Calculated properties

According to rev-vdW-DF2, an ordered monolayer of the phosphonic acid C7H9O3P (R-PO(OH)2 → RPO3H* + H*, R = benzyl, H* on a surface anion) on bare (101)-oriented anatase TiO₂ substrate (remark: not checked against measurements; a small difference, which magnifies errors; at one density or more, protons moved, so the layer isn't quite the equation's product) has a differential reaction energy per molecule from 2.58 to 3.45 molecules/nm² (negative = favorable) of -2.1 eV and a differential reaction energy per molecule from 3.45 to 5.17 molecules/nm² (negative = favorable) of -0.9 eV.
According to harmonic transition-state theory on optB88-vdW//rev-vdW-DF2, the reaction Co(iPr-amd)2* → Co(CH3CH(CH3)NC(CH3)NC(CH3)CH3)(iPr-amd)* + H* on Co/Si-terminated CoSi(100) precovered with 20.5 Co per nm² (1.56 nm² cell, iPr-amd: N,N'-diisopropylacetamidinate) (remark: the same calculation in rev-vdW-DF2 missed its lab check on clean surfaces' barriers; may be too fast, as any rise to the separated fragments isn't counted) has a log10 of the forward rate coefficient in s⁻¹ at 200 °C of 5.2, a log10 of the forward rate coefficient in s⁻¹ at 300 °C of 6.5, a log10 of the forward rate coefficient in s⁻¹ at 400 °C of 7.5 and a log10 γ at 300 °C, γ = reaction probability per gas-surface collision of 0.0.
At the r²SCAN ΔSCF on r²SCAN+rVV10 geometries level, a Cl atom (bonded to Mo; one of 3 alike) of intact adsorbed MoOCl4 on Mo(110) with half a monolayer of O adsorbed at three-fold hollows in a (2×1) pattern (adsorbed at a surface density of 0.89 × 10¹⁴ per cm²) (remark: not checked against measurements; partly dissociated, with a bond stretched by over 18%; at best metastable, as a reacted form is lower) shows a ΔBE(Cl 2p3/2) vs. Cl bonded to Mo in MoOCl₄(g) (adsorbate-free surface work function Φ added) of -3.18 eV, a Cl 2p3/2 BE shift, initial-state part (adsorbate-free surface WF added, reference: Cl bonded to Mo in gas-phase MoOCl₄) of -1.06 eV and a Cl 2p3/2 BE shift due to final-state effects, referenced to Cl bound to Mo in MoOCl₄ vapor (WF of the adsorbate-free surface added to the BE) of -2.12 eV.
According to r²SCAN on HSE06 geometries, chromium on the gallium site in gallium(III) phosphide (charge 0, spin 3/2, about C3v symmetry, nucleus: P with 3 Ga at 2.35 to 2.38 Å and 1 Cr at 2.36 Å, 2.36 Å from the atom with the most spin, mean of 3 alike) has a N↑ − N↓ in the atom's Voronoi cell of -0.087 electrons.
At the r2SCAN meta-GGA level, cubic equiatomic iron-cobalt (Pm-3m, No. 221) (under uniaxial tension along [111], all other stress components relaxed) shows a tensile stress (true) at 15% extension of 28.2 GPa and a tensile stress (true) at 17.5% extension of 29.7 GPa.
At the one-shot HSE06 on r²SCAN+rVV10 orbitals and geometries level, an isolated slab with 8 metal-atom layers built from bulk P42/nmc HfO₂ in the (112) orientation (hkl in the 3.6 × 3.6 × 5.2 Å cell setting, 2 H₂O/36 Å² adsorbed on each face) (remark: not checked against measurements; the bare film is only metastable; it may have no barrier to the lower form; sensitive to the arrangement of H; only metastable) shows an IE shift vs. bare film (from bulk E_v, avg. of both faces) of 0.69 eV.
According to RPBE, Co substituting for Ir at the Σ3 (111)[1-10] symmetric tilt grain boundary in CsCl-type IrAl (one solute atom per 0.62 nm²) (remark: not checked against measurements) has a segregation energy at the most stable site, relative to a substitutional site in bulk IrAl (negative = favorable segregation) of 0.25 eV.
At the HSE06 hybrid DFT level, a bismuth–carbon defect pair (Bi_Si–C_Si) in silicon (μ_tot(q = +1) = 0 μB, μ_tot(q = 0) = 1 μB) shows a ΔQ (+1/0) of 1.78 amu^½ Å and a maximum ionic displacement between the +1 and 0 charge states of 0.28 angstrom.
At the rev-vdW-DF2//r²SCAN+rVV10 level, the reaction ZrH* + F* + SiH4(g) → ZrH2* + SiH3F(g) at the added Zr atom (originally bonded to 6 F) on β-ZrF₄(100) plus one ZrF₄ formula unit (1.54 nm² supercell) (remark: not checked against measurements) shows a ΔE_uptake of the ligand of 0.75 eV.
According to rev-vdW-DF2, cyclo[C(CH3)CH2CH2CH2CH2] adsorbed on Sc/Si-terminated ScSi(010) (axes c < a < b) has a q_Bader(ads) of -0.71 e, a work function shift on adsorption at 1 adsorbate per 1.16 nm² of -0.19 eV and a top harmonic vibrational frequency of the adsorbed species of 2994 cm-1.
According to harmonic transition-state theory on r²SCAN+rVV10//rev-vdW-DF2, splitting of CH₃C(O)₂CHCO* into co-products CH₃C(CH)(O)O* and CO* on the (100) face of iridium (remark: the same calculation in rev-vdW-DF2 missed its lab check on barriers) has a log10 of the forward rate coefficient in s⁻¹ at 200 °C of 4.2, a log10 of the forward rate coefficient in s⁻¹ at 300 °C of 6.0, a log10 of the forward rate coefficient in s⁻¹ at 400 °C of 7.2 and a common logarithm of the rate constant of the back reaction in s⁻¹ per site, at 300 °C and unit coverages of -0.5.
According to DD-r²SCAN, a silicon–vacancy defect pair (Si_In–V_In) in indium(III) phosphide (global-minimum configuration found for each charge state) has a charge-state -2 relaxation volume, Fermi level pinned to the valence band edge of -36.3 Å3, a ΔV_rel (q = -2, E_F = E_C) of -64.4 Å3, a min. slope of formation energy vs. (001) biaxial tensile strain across orientational variants of the defect, q = -2, E_F = VBM of 118 meV/%, a maximum dE_f/dε over defect orientations for biaxial tensile strain in the (001) plane, q = -2, E_F at the VBM of 161 meV/%, a dE_f/dε for uniaxial stress ∥ [110] (ε > 0 in tension, q = -2, E_F = E_VBM, min. over orientations) of 45 meV/% and a maximum strain derivative of the defect formation energy over orientations, uniaxial tension along [110], charge state -2, Fermi level at the VBM of 80 meV/%.
At the LDA on PBEsol geometries level, randomly placed Al vacancies in Al2Sc (Fd-3m) (5.9 per 100 lattice sites, or 9% of the Al sites) shows a N(E_F) of 0.80 states/(eV atom).
At the HSE06 hybrid DFT level, interstitial H (charge 0; as H on metal; nearest metals Zn at 1.8 Å, Zn at 1.8 Å, Zn at 2.7 Å, Zn at 2.9 Å and Zn at 2.9 Å) in amorphous gallium-zinc oxide (1:5 Ga:Zn) (remark: not checked against measurements; a learned potential made the glass) shows an energy relative to the mean of the two neighbouring charge states, positive if this form is never stable, counting only the hydride at -1 of 1.94 eV.
According to r²SCAN+rVV10//rev-vdW-DF2, MoI4 adsorbed on Si-terminated Mo3Si(110) precovered with 3.7 N(CH3)2 per nm² (1.35 nm² cell) (remark: the same calculation in rev-vdW-DF2 missed its lab check on clean surfaces; the layer rearranges into a higher form than its reference, and a lower one may exist; the search may have missed a lower arrangement of the layer) has an E_ad (negative = bound) of -1.78 eV.
At the DD-PBE0 level, interstitial H in amorphous InGaZnO4 of low density (5.53 g/cm³) (168-atom sample no. 6, Fermi level at the conduction band minimum, against ½H2) (remark: a learned potential made the glass; not checked against measurements) shows a defect formation energy at the lowest-energy site, q = +1 of -0.42 eV.